CeOs4B4 in P42/nmc / r²SCAN / magnetic moment 0.00 μB/atom
Co8Ni12Al3B6 in Fm-3m / GGA-PBEsol / density 7.95 g/cm³ / states at Fermi level 0.68 per eV per atom
BaLaMgSbO6 in P21/m / r²SCAN / volume 13.1 Å³/atom
TlScS2 in P63/mmc / HSE / magnetic moment 0.00 μB/atom
ThAlGe in I41md / r²SCAN / density 8.16 g/cm³ / energy above competing phases 20 meV/atom / cohesive energy 5.07 eV/atom / states at Fermi level 0.76 per eV per atom
BaMgGe in Pnma / GGA-PBE / magnetic moment 0.00 μB/atom
Ni2MnAl in Fm-3m / r²SCAN / volume 12.0 Å³/atom
Rb2KFeF5 in P-421m / GGA-PBEsol / formation energy -2.44 eV/atom
Sr2Cu3O5 in Cmmm / r2SCAN+rVV10 / formation energy -1.75 eV/atom
CaV2O4 in P21/c / r2SCAN+U / formation energy -2.81 eV/atom
RbGd3N2F4 in P-3m1 / r2SCAN+rVV10 / largest atomic moment 6.94 μB / magnetisation 0.00 T / lead of parallel spins over the best other order -2 meV per magnetic atom
CuCrF6 in P-1 / HSE / largest atomic moment 1.62 μB / magnetisation 0.34 T